First-principles data

Compound & Symmetry & Case & Method & Remark & Result & lab value \\
\hline
intermetallic SrZn$_{5}$ & No. 191 & - & HSE06 & - & DOS within ~0.4 eV of E$_{F}$ 0.336 states/eV per atom & - \\
iridium cobalt germanide IrCoGe$_{2}$ & No. 123 & (110) surface, 4.1 Å film & PBEsol+SOC & - & net magnetization 0.3 μB/atom & - \\
ordered Mg$_{0.125}$Cd$_{0.875}$Te & No. 42 & neutral V$_{Te}$ (site 4 of 4), 32-atom cell & HSE06 & - & theoretical widest gap in the density of states around E$_{F}$ 1.796 eV; theoretical energy of the lowest unoccupied state relative to the highest occupied state 1.796 eV & - \\
ordered In$_{0.25}$Ga$_{0.25}$Al$_{0.5}$N & C2/m & - & HSE06 & - & theoretical bandgap energy 3.4 eV & - \\
TaW$_{4}$S$_{8}$Se$_{2}$ & No. 1 & As$_{Se}$ (site 2 of 2), 1 in 4 & HSE06+D3(BJ) & doubtful: the average over energy may be far from the value at the Fermi level itself, and can even change the other way & DOS within ~0.4 eV of E$_{F}$ 0.218 states/eV per atom & - \\
Rb$_{2}$TeO$_{2}$F$_{4}$ & - & film, in (110) orientation,, about 10 Å thick ({10-10} on the underlying hexagonal axes), with Tl for the outermost Rb & PBEsol & - & ionization potential 6.5 eV & - \\
intermetallic Ba$_{2}$Zn$_{4}$In$_{3}$Sn & No. 21 & Co$_{Zn}$ (site 2 of 3), 1 in 12 & HSE06 & doubtful & substitutional energy 0.4 eV & - \\
rhombohedral Sr2ScRuO6 & #148 & Ru_Sr^×, simulation box of 30 atoms & r²SCAN & not the ground state & mean radial displacement of the defect's first coordination shell (positive outward) 0.001 Å; largest displacement magnitude among host-lattice atoms 0.524 Å & - \\
LiAgC2 & P-6m2 & (11-20) surface, 5.6 Å film & LDA & doubtful: it includes the strain energy of another functional's geometry & E$_{surf}$ 0.4 J/m² & - \\
HfMo$_{3}$S$_{4}$Te$_{2}$Se$_{2}$ & No. 8 & - & PET-MAD-S 1.6 (machine-learned potential) & - & B$_{0}$ 55 GPa & - \\
Nb2MoSe2Te4 & P3m1 & S substituting for Te (site 3 of 4), 1 in 16 & OFR2 & doubtful: the cells may differ in a second way, such as a distortion that only some of them made, so their differences needn't come from the stated change & DOS within ~0.4 eV of E$_{F}$ 0.595 states/eV per atom & - \\
CdIn4Sb4Se & Cm & neutral Sb-on-In antisite (site 4 of 4), 30-atom cell & r²SCAN & doubtful & net spin magnetic moment per cell 0.221 Bohr magnetons; largest local spin magnetic moment μ$_{spin}$ 0.031 Bohr magnetons & - \\
(11-20) intermetallic YAgAl surface & No. 187 & 4.6 Å film & r²SCAN & doubtful: the cells may differ in a second way, such as a distortion that only some of them made, so their differences needn't come from the stated change & DOS within ~0.2 eV of E$_{F}$ 0.862 states/eV per atom & - \\
Al$_{2}$Te$_{3}$ (aluminum telluride) & No. 109 & neutral V$_{Te}$ (2-fold site), 40-atom cell & SCAN0 & - & theoretical widest gap in the density of states around E$_{F}$ 2.829 eV; theoretical energy of the lowest unoccupied state relative to the highest occupied state 2.829 eV & undoped Al2Te3 (phase not stated): band gap 2.4 eV \\
(100) intermetallic La$_{2}$Cu$_{2}$Ga surface & No. 71 & 4.3 Å film & r²SCAN+SOC & - & DOS within ~0.2 eV of E$_{F}$ 0.963 states/eV per atom & - \\
ordered AlTe$_{0.5}$Se$_{0.5}$ & No. 156 & Ge$_{Al}$ (site 2 of 4), 1 in 16 & DD-PBE0 & doubtful & net spin magnetic moment per cell 0.500 Bohr magnetons; largest local spin magnetic moment μ$_{spin}$ 0.103 Bohr magnetons & - \\